formula & system & functional & remark & energy of the parent bulk crystal relative to the bulk monoclinic (P21/c) phase [meV per cation] \\
\hline
Pca2_1 Hf$_{0.5}$Zr$_{0.5}$O$_2$ (101) slab in vacuum (3 cation layers) & polar c axis, alternating Hf/Zr layers, bare surfaces named for the polarization before relaxation & LDA on r2SCAN+rVV10 geometries & not checked against measurements & 43.3 \\
isolated slab with 8 metal-atom layers built from bulk P42/nmc HfO$_2$ in the (100) orientation & indices referred to a 3.6 × 3.6 × 5.2 Å cell, in-plane lattice parameters optimized, as-cut areas used, clean surfaces & PBEsol on r2SCAN+rVV10 geometries & not checked against measurements & 134.8 \\
Pca2_1 ZrO$_2$ (001) slab in vacuum (6 cation layers) & polar c axis, 1 O replaced by 2 Cl apiece on each surface per 27 Å² cell, faces labeled by the as-cut polarization & PBEsol on r2SCAN+rVV10 geometries & not checked against measurements & 52.3 \\